DFT results

compound, symmetry, system, functional, remark, defect formation energy [eV]
NiNb₂S₆, C2/m, "neutral V_Nb, 27-atom cell, from the pure elements", rVV10, -, 5.99
Co₈NiB₂Si₄, I-42m, "neutral V_B, 30-atom cell, from the pure elements", hybrid DFT (HSE06), doubtful: it includes the strain energy of another functional's geometry, 1.92
YTaCo₄B₄, P4/mmm, "neutral V_B (4-fold site), 40-atom cell, from the pure elements", hybrid DFT (HSE06), doubtful: it includes the strain energy of another functional's geometry, 2.74
Y₄SnPTe₂, P2/m, "neutral Y_Sn, 32-atom cell, from the pure elements", DFT (r2SCAN), -, 4.69